First-principles data

Ag$_{2}$CuSb (Pmn2$_{1}$, orthorhombic) by PBEsol → density of states within about 0.2 eV of the Fermi level 0.240 states/eV per atom
HfTiCSi (Pmc2$_{1}$, orthorhombic) by r2SCAN → density of states within about 0.2 eV of the Fermi level 0.286 states/eV per atom
hcp Zn(0001) surface (P6$_{3}$/mmc, hexagonal), film 12.4 angstroms in thickness by PBEsol → density of states within about 0.2 eV of the Fermi level 0.226 states/eV per atom
ZrP2 (Pnma), (010) surface, 7.0 Å film by revPBE → density of states within about 0.2 eV of the Fermi level 0.288 states/eV per atom
PdNiGe2 (P21/m), (010) surface, 7.0 Å film by PBE (remark: doubtful) → density of states within about 0.2 eV of the Fermi level 0.410 states/eV per atom
NaHg(001) surface (Cmcm, orthorhombic), film 8.0 angstroms in thickness by PBE → density of states within about 0.2 eV of the Fermi level 0.451 states/eV per atom
CoMoGe$_{2}$(100) surface (P2$_{1}$, monoclinic), film 4.8 angstroms in thickness by PBE → density of states within about 0.2 eV of the Fermi level 1.029 states/eV per atom
rocksalt InP(001) surface (Fm$\bar{3}$m, cubic), film 8.2 angstroms in thickness by LDA (VWN) → density of states within about 0.2 eV of the Fermi level 0.577 states/eV per atom
Ti3CN2 (P-3m1) by PBEsol → density of states within about 0.2 eV of the Fermi level 0.377 states/eV per atom, shear modulus (Hill average) 204.4 GPa, Young's modulus (Hill average) 495.7 GPa, elastic constant C11 553.4 GPa, elastic constant C12 145.8 GPa, elastic constant C13 164.7 GPa
In, (111) film, about 9 Å thick, with W for the outermost In by PBEsol → density of states within about 0.2 eV of the Fermi level 1.323 states/eV per atom
NiSi2, (111) film, about 9 Å thick, with V for the outermost Si by PBE → density of states within about 0.2 eV of the Fermi level 0.625 states/eV per atom, spin polarisation near the Fermi level 67.64 %, largest spin moment on one atom 1.185 μB
B11 ZrAg (P4/nmm), (001) surface, 19.6 Å film by r2SCAN → density of states within about 0.2 eV of the Fermi level 0.875 states/eV per atom
PtNiGa2 (P4/mmm) by PBEsol → density of states within about 0.2 eV of the Fermi level 0.456 states/eV per atom, mean Fermi velocity 6.370 10⁵ m/s
ordered W$_{0.6}$Mo$_{0.4}$(100) surface (C2/m, monoclinic), film 19.5 angstroms in thickness by r2SCAN → density of states within about 0.2 eV of the Fermi level 0.631 states/eV per atom
InCu$_{3}$O$_{2}$ (R$\bar{3}$m, rhombohedral) by PBEsol → density of states within about 0.2 eV of the Fermi level 0.083 states/eV per atom
Ag$_{2}$Cd(010) surface (Immm, orthorhombic), film 8.3 angstroms in thickness by optB88-vdW → density of states within about 0.2 eV of the Fermi level 0.366 states/eV per atom